amorphous HfO2 surface bearing 6.7 OH groups per nm², reaction C4H4N* + H2O → pyrrole + OH* at a full inhibitor layer of pyrrole (bound by pyrrole + OH* → C4H4N* + H2O; 3.3 per nm²), A = 1.19 nm² per cell / r2SCAN+rVV10 (remark: one patch of a glass that a learned potential made) / r(O–Hf) for the bond formed, product structure 2.00 Å